Computed values

r²SCAN run on Yb₂GaSi₂ [P4/mbm] finished: shear modulus = 54 GPa, Young's modulus = 128 GPa